Calculated properties

[derived from the RPA on formation and cohesion (on r2SCAN's orbitals)] Li2IrF6 (space group P-31m, trigonal): formation energy per F atom by the RPA = -3.36 eV